Simulation summary

formula; case; method; remark; result
α-cristobalite SiO2(101) with 4.9 single silanols per nm²; etch step (*O)3Si(CF3) + HF(g) → (*O)2SiF(CF3) + *OH (HF breaking the Si-O back bond), 1.63 nm² cell; transition-state theory on HSE06-D3(BJ)//r2SCAN+rVV10; r2SCAN+rVV10 missed its lab check on barriers; "log10 of the reaction rate per free site in s⁻¹ from the gas phase at 1 Torr and 25 °C -14.9; log10 of the reaction rate per free site in s⁻¹ from the gas phase at 1 Torr and 250 °C -7.5; log10 of the reaction rate per free site in s⁻¹ from the gas phase at 1 Torr and 600 °C -3.5; base-10 logarithm of the first-order rate constant in s⁻¹ for reaction of the adsorbed reactant at 25 °C -12.4; base-10 logarithm of the first-order rate constant in s⁻¹ for reaction of the adsorbed reactant at 250 °C -1.8; base-10 logarithm of the first-order rate constant in s⁻¹ for reaction of the adsorbed reactant at 600 °C 3.8"
clean Si(001) 2×1; reaction H2O(g) → OH* + H* (dissociative adsorption) at neighbouring atoms of two dimers in one row (bare Si and bare Si), surface supercell of 2.36 nm²; transition-state theory on rev-vdW-DF2//r2SCAN+rVV10; "r2SCAN+rVV10 missed its lab check on barriers; the path was followed in a higher electronic state"; "log10 of the reaction rate per free site in s⁻¹ from the gas at 1 Torr and 800 °C 4.6; log10 of the reaction rate per free site in s⁻¹ from the gas at 1 Torr and 1000 °C 4.3; log₁₀ of the first-order rate constant for reaction from the adsorbed state, in s⁻¹, at 400 °C 11.4; log₁₀ of the first-order rate constant for reaction from the adsorbed state, in s⁻¹, at 600 °C 11.6; log₁₀ of the first-order rate constant for reaction from the adsorbed state, in s⁻¹, at 800 °C 11.8; log₁₀ of the first-order rate constant for reaction from the adsorbed state, in s⁻¹, at 1000 °C 11.9"
clean Si(001)-(2×1) with the top three layers replaced by Ge; reaction AsH3(g) → AsH2* + H* (dissociative adsorption) at the two atoms of one dimer (bare Ge and bare Ge), surface supercell of 2.36 nm²; transition-state theory on RPBE//r2SCAN+rVV10; r2SCAN+rVV10 missed its lab check on barriers; "log10 of the reaction rate per free site in s⁻¹ from the gas at 1 Torr and 400 °C -2.5; log10 of the reaction rate per free site in s⁻¹ from the gas at 1 Torr and 600 °C -1.3; log10 of the reaction rate per free site in s⁻¹ from the gas at 1 Torr and 800 °C -0.5; log10 of the reaction rate per free site in s⁻¹ from the gas at 1 Torr and 1000 °C 0.0"
amorphous Al2O3 with 7.2 F per nm²; ligand transfer F* + BCl3 → Cl* + BFCl2, which hands Cl to a top Al atom (originally bonded to 2 O and 2 F), 1.11 nm² cell; transition-state theory on ωB97M-V//r2SCAN+rVV10; "r2SCAN+rVV10 missed its lab check on barriers; a barrierless path may exist; a lower path may exist; one patch of a glass that a learned potential made; the surface is metastable, as it has a lower form"; "log10 of the reaction rate per free site (s⁻¹) from the gas at 1 Torr and 150 °C 4.6; log10 of the reaction rate per free site (s⁻¹) from the gas at 1 Torr and 250 °C 4.0; log10 of the reaction rate per free site (s⁻¹) from the gas at 1 Torr and 350 °C 3.6; log10 of the first-order rate constant in s⁻¹ for reaction of the adsorbed reactant at 150 °C 9.9; log10 of the first-order rate constant in s⁻¹ for reaction of the adsorbed reactant at 250 °C 10.3; log10 of the first-order rate constant in s⁻¹ for reaction of the adsorbed reactant at 350 °C 10.6"